First-principles data

aqueous [Ce(C2H3O2)2(OH)(H2O)3], dodecahedral, doublet, ligand bound by 4 carboxyl O; ligand, in any protonation state: acetate | B3LYP-D4/C-PCM with 12 explicit outer waters | mean length of the Ce–O bonds to the ligand's carboxyl donors: 2.626 Å | average Ce–O(hydroxide) bond length: 2.360 Å | average Ce–O_w bond distance: 2.562 Å | number of H-bonds donated by the solute to the outer waters: 7 | number of H-bonds accepted from outer-shell waters: 8